DFT results

MACE-MPA-0 (machine-learned potential) gives BaSrCaMg [Pm] (2 + 2 superlattice) a heat of formation of -0.01 eV per atom.
r2SCAN+rVV10 gives Ir4NiCoSi4 [P-3m1, #164] (superlattice with a 1 + 1 repeat) an average volume per atom of 13.2 Å³ per atom.
HSE gives PtCoRuTa [Pmmm, #47] a density of electronic states g(E) within roughly 0.4 eV on either side of the Fermi level of 0.299 states/eV per atom.
r²SCAN predicts that HgIn4SeTeS [P2/m, #10] (superlattice with a 1 + 1 repeat) has an average volume per atom of 26.2 Å³ per atom.
GGA-PBEsol predicts that CoLaGe3 [I4mm, #107] has a heat of formation of -0.69 eV per atom.
PET-OMat-S (machine-learned potential) gives Ni4Co2MoMn [P4/mmm, #123] (superlattice with a 2 + 2 repeat) an average volume per atom of 11.5 Å³ per atom.
r²SCAN gives Ni5Cu5Ti2 [Pmma, #51] (superlattice with a 2 + 2 repeat) a density of electronic states g(E) within roughly 0.4 eV on either side of the Fermi level of 0.553 states/eV per atom.
GGA-PBEsol gives GaZr2C [R3m, #160] an average volume per atom of 16.6 Å³ per atom.
GGA-PBEsol gives In2Pd2Co2TiHf [P4/nmm, #129] (superlattice with a 2 + 2 repeat) a total magnetic moment per atom of 0.15 μ_B/atom.
r²SCAN predicts that CdTi [P4/nmm, #129] has a calculated density of 7.093 g/cm³, a nearest-neighbor distance averaged over all atoms of 2.863 Å, an a-axis lattice constant of 2.893 Å, a c-axis lattice parameter of 8.969 Å and a Cd–neighbour distance averaged over the 14 closest atoms of 3.191 Å. Experimentally, CdTi (P4/nmm) has a = 2.904 Å (TiCu type (B11)).
PET-OMat-S (machine-learned potential) predicts that Ta4ReWMnCr [Pmm2] (3 + 3 superlattice) has an average volume per atom of 15.8 Å³ per atom.
BEEF-vdW predicts that Hf2Sc4CuAu [Pmmm] (2 + 2 superlattice) has a density of electronic states g(E) within roughly 0.4 eV on either side of the Fermi level of 1.159 states/eV per atom.